Simulation summary

When Mg2HgZnTe4 in Pmm2, #25 is calculated with DFT-PBEsol, the minimum optical phonon frequency ω_min at the Γ point (imaginary modes negative) is 25.12 cm-1. When In6N3PAs2 in P31m, #157 (at 6 GPa) is calculated with DFT-PBEsol (remark: without LO-TO splitting), the highest optical phonon frequency at Γ is 522 cm-1.